## gaseous WOBr2, name: dibromooxotungsten
binary-encounter-Bethe (BEB) theory on Hartree-Fock orbitals with an ωB97M-V threshold results
remark: not checked against measurements; Hartree-Fock's electronic state may differ from DFT's; a ground state's spin is unsure
σ_max (total electron-impact ionization): 12.7 Å²
electron energy at the peak of the ionisation cross section: 70 eV

## gaseous TaCl4I, name: tetrachloroiodotantalum
binary-encounter-Bethe (BEB) theory on Hartree-Fock orbitals with an ωB97M-V threshold results
remark: not checked against measurements; Hartree-Fock's electronic state may differ from DFT's
σ_max (total electron-impact ionization): 20.1 Å²
electron energy at the peak of the ionisation cross section: 68 eV

## gaseous Ga(SiH3)3, name: tris(silyl)gallium
binary-encounter-Bethe (BEB) theory on Hartree-Fock orbitals with an ωB97M-V threshold results
remark: not checked against measurements
σ_max (total electron-impact ionization): 16.8 Å²
electron energy at the peak of the ionisation cross section: 59 eV

## gaseous ZrS, name: zirconium monosulfide
binary-encounter-Bethe (BEB) theory on Hartree-Fock orbitals with an ωB97M-V threshold results
remark: not checked against measurements; its ionization threshold is unsure; Hartree-Fock's electronic state may differ from DFT's; a ground state's spin is unsure; spin-contaminated
σ_max (total electron-impact ionization): 11.3 Å²
electron energy at the peak of the ionisation cross section: 50 eV

## gaseous Bi(vinyl)2, name: divinylbismuth
binary-encounter-Bethe (BEB) theory on Hartree-Fock orbitals with an ωB97M-V threshold results
remark: not checked against measurements
σ_max (total electron-impact ionization): 14.7 Å²
electron energy at the peak of the ionisation cross section: 64 eV

## gaseous Ga(allyl)3, name: tris(allyl)gallium
binary-encounter-Bethe (BEB) theory on Hartree-Fock orbitals with an ωB97M-V threshold results
remark: not checked against measurements
σ_max (total electron-impact ionization): 25.2 Å²
electron energy at the peak of the ionisation cross section: 73 eV

## gaseous Ta(NEt)Br3, name: tribromo(ethylimido)tantalum
binary-encounter-Bethe (BEB) theory on Hartree-Fock orbitals with an ωB97M-V threshold results
remark: not checked against measurements; Hartree-Fock's electronic state may differ from DFT's
σ_max (total electron-impact ionization): 22.4 Å²
electron energy at the peak of the ionisation cross section: 68 eV

## gaseous nBuOH, name: 1-butanol
binary-encounter-Bethe (BEB) theory on Hartree-Fock orbitals with an ωB97M-V threshold results
σ_max (total electron-impact ionization): 12.4 Å²

## gaseous LuCl, name: lutetium monochloride
binary-encounter-Bethe (BEB) theory on Hartree-Fock orbitals with an ωB97M-V threshold results
remark: not checked against measurements; Hartree-Fock's electronic state may differ from DFT's
σ_max (total electron-impact ionization): 8.21 Å²
electron energy at the peak of the ionisation cross section: 60 eV

## gaseous ZnEt2(NHMe2), name: (dimethylamine)diethylzinc
binary-encounter-Bethe (BEB) theory on Hartree-Fock orbitals with an ωB97M-V threshold results
remark: not checked against measurements
σ_max (total electron-impact ionization): 22.4 Å²
electron energy at the peak of the ionisation cross section: 76 eV

## gaseous YCl3(OMe2), name: trichloro(dimethyl ether)yttrium
binary-encounter-Bethe (BEB) theory on Hartree-Fock orbitals with an ωB97M-V threshold results
remark: not checked against measurements; Hartree-Fock's electronic state may differ from DFT's
σ_max (total electron-impact ionization): 19.7 Å²
electron energy at the peak of the ionisation cross section: 74 eV

## gaseous FeF2(CO)2, name: dicarbonyldifluoroiron
binary-encounter-Bethe (BEB) theory on Hartree-Fock orbitals with an ωB97M-V threshold results
remark: not checked against measurements; Hartree-Fock's electronic state may differ from DFT's
σ_max (total electron-impact ionization): 9.52 Å²
electron energy at the peak of the ionisation cross section: 116 eV

## gaseous Mg(O2CH), name: (formato)magnesium
binary-encounter-Bethe (BEB) theory on Hartree-Fock orbitals with an ωB97M-V threshold results
remark: not checked against measurements
σ_max (total electron-impact ionization): 7.06 Å²
electron energy at the peak of the ionisation cross section: 74 eV

## gaseous BCl(NMe2), name: chloro(dimethylamido)boron
binary-encounter-Bethe (BEB) theory on Hartree-Fock orbitals with an ωB97M-V threshold results
remark: not checked against measurements
σ_max (total electron-impact ionization): 12.3 Å²
electron energy at the peak of the ionisation cross section: 74 eV

## gaseous Rh(EtCp)(C2H4), name: (ethylcyclopentadienyl)(ethylene)rhodium
binary-encounter-Bethe (BEB) theory on Hartree-Fock orbitals with an ωB97M-V threshold results
remark: not checked against measurements; Hartree-Fock's electronic state may differ from DFT's
σ_max (total electron-impact ionization): 27.1 Å²
electron energy at the peak of the ionisation cross section: 75 eV

## gaseous In(NCO)2, name: bis(isocyanato)indium
binary-encounter-Bethe (BEB) theory on Hartree-Fock orbitals with an ωB97M-V threshold results
remark: not checked against measurements
σ_max (total electron-impact ionization): 11.5 Å²
electron energy at the peak of the ionisation cross section: 93 eV

## gaseous SnCl(OH)2, name: chlorodihydroxotin
binary-encounter-Bethe (BEB) theory on Hartree-Fock orbitals with an ωB97M-V threshold results
remark: not checked against measurements
σ_max (total electron-impact ionization): 9.72 Å²
electron energy at the peak of the ionisation cross section: 78 eV

## gaseous WCl5(C2H4), name: pentachloro(ethylene)tungsten
binary-encounter-Bethe (BEB) theory on Hartree-Fock orbitals with an ωB97M-V threshold results
remark: not checked against measurements; its ionization threshold is unsure; Hartree-Fock's electronic state may differ from DFT's
σ_max (total electron-impact ionization): 23.7 Å²
electron energy at the peak of the ionisation cross section: 74 eV

## gaseous MoCp2(OH)2, name: bis(cyclopentadienyl)dihydroxomolybdenum
binary-encounter-Bethe (BEB) theory on Hartree-Fock orbitals with an ωB97M-V threshold results
remark: not checked against measurements; Hartree-Fock's electronic state may differ from DFT's
σ_max (total electron-impact ionization): 30.2 Å²
electron energy at the peak of the ionisation cross section: 78 eV

## gaseous POF, name: fluorooxophosphorus
binary-encounter-Bethe (BEB) theory on Hartree-Fock orbitals with an ωB97M-V threshold results
remark: not checked against measurements
σ_max (total electron-impact ionization): 4.80 Å²
electron energy at the peak of the ionisation cross section: 96 eV

## gaseous SiBr4, name: silicon tetrabromide
binary-encounter-Bethe (BEB) theory on Hartree-Fock orbitals with an ωB97M-V threshold results
remark: not checked against measurements
σ_max (total electron-impact ionization): 17.8 Å²
electron energy at the peak of the ionisation cross section: 63 eV

## gaseous OsS, name: osmium monosulfide
binary-encounter-Bethe (BEB) theory on Hartree-Fock orbitals with an ωB97M-V threshold results
remark: not checked against measurements; Hartree-Fock's electronic state may differ from DFT's
σ_max (total electron-impact ionization): 9.60 Å²
electron energy at the peak of the ionisation cross section: 60 eV

## gaseous InMe(NMe2)2, name: bis(dimethylamido)(methyl)indium
binary-encounter-Bethe (BEB) theory on Hartree-Fock orbitals with an ωB97M-V threshold results
remark: not checked against measurements
σ_max (total electron-impact ionization): 22.8 Å²
electron energy at the peak of the ionisation cross section: 76 eV

## gaseous Hf(OMe)4(OH2), name: aquatetramethoxohafnium
binary-encounter-Bethe (BEB) theory on Hartree-Fock orbitals with an ωB97M-V threshold results
remark: not checked against measurements; Hartree-Fock's electronic state may differ from DFT's
σ_max (total electron-impact ionization): 23.4 Å²
electron energy at the peak of the ionisation cross section: 86 eV

## gaseous RuOF3, name: trifluorooxoruthenium
binary-encounter-Bethe (BEB) theory on Hartree-Fock orbitals with an ωB97M-V threshold results
remark: not checked against measurements; Hartree-Fock's electronic state may differ from DFT's
σ_max (total electron-impact ionization): 7.58 Å²
electron energy at the peak of the ionisation cross section: 120 eV

## gaseous SiF3(OAc), name: (acetato)trifluorosilane
binary-encounter-Bethe (BEB) theory on Hartree-Fock orbitals with an ωB97M-V threshold results
remark: not checked against measurements
σ_max (total electron-impact ionization): 10.9 Å²
electron energy at the peak of the ionisation cross section: 106 eV

## gaseous In(Me-amd), name: (N,N'-dimethylacetamidinato)indium
binary-encounter-Bethe (BEB) theory on Hartree-Fock orbitals with an ωB97M-V threshold results
remark: not checked against measurements
σ_max (total electron-impact ionization): 18.5 Å²
electron energy at the peak of the ionisation cross section: 75 eV

## gaseous Mo(EtCp), name: (ethylcyclopentadienyl)molybdenum
binary-encounter-Bethe (BEB) theory on Hartree-Fock orbitals with an ωB97M-V threshold results
remark: not checked against measurements; Hartree-Fock's electronic state may differ from DFT's
σ_max (total electron-impact ionization): 21.6 Å²
electron energy at the peak of the ionisation cross section: 70 eV

## gaseous VBr3, name: vanadium tribromide
binary-encounter-Bethe (BEB) theory on Hartree-Fock orbitals with an ωB97M-V threshold results
remark: not checked against measurements; its ionization threshold is unsure; Hartree-Fock's electronic state may differ from DFT's
σ_max (total electron-impact ionization): 14.4 Å²
electron energy at the peak of the ionisation cross section: 65 eV

## gaseous WCl2Br3, name: tribromodichlorotungsten
binary-encounter-Bethe (BEB) theory on Hartree-Fock orbitals with an ωB97M-V threshold results
remark: not checked against measurements; its ionization threshold is unsure; Hartree-Fock's electronic state may differ from DFT's
σ_max (total electron-impact ionization): 21.4 Å²
electron energy at the peak of the ionisation cross section: 67 eV

## gaseous TiCl3(OAc), name: (acetato)trichlorotitanium
binary-encounter-Bethe (BEB) theory on Hartree-Fock orbitals with an ωB97M-V threshold results
remark: not checked against measurements; Hartree-Fock's electronic state may differ from DFT's
σ_max (total electron-impact ionization): 17.8 Å²
electron energy at the peak of the ionisation cross section: 82 eV

## gaseous IrO2(OH), name: hydroxodioxoiridium
binary-encounter-Bethe (BEB) theory on Hartree-Fock orbitals with an ωB97M-V threshold results
remark: not checked against measurements; its ionization threshold is unsure; Hartree-Fock's electronic state may differ from DFT's
σ_max (total electron-impact ionization): 8.38 Å²
electron energy at the peak of the ionisation cross section: 98 eV